CCHCHC(C)O on Rh(211) by rev-vdW-DF2 -> shortest bond from adsorbate C to surface Rh 1.99 Å, shortest bond from adsorbate O to surface Rh 2.06 Å, longest C-C bond length within the adsorbate 1.47 Å, longest C-H bond length within the adsorbate 1.10 Å, C-O bond length within the adsorbate 1.32 Å